Computed values

HSE06-D3(BJ)//r2SCAN+rVV10 gives the reaction O-H* + HfCl4 → O-HfCl3* + HCl at a full inhibitor layer of butylamine (bound by BuNH2 + OH* → C4H10N* + H2O; 4.2 per nm²), less one molecule per cell, on OH-terminated amorphous HfO2 (6.7 OH nm⁻²) (supercell area of 1.19 nm²) (remark: not checked against measurements; an unconfirmed saddle; one patch of a glass that a learned potential made) a transition-state energy (relative to the separated reactants) of -1.09 eV, an activation barrier (from the adsorbed state) of 1.14 eV and a shift of the transition-state energy by the inhibitor (inhibited less uninhibited surface, each at its best site) of 0.67 eV.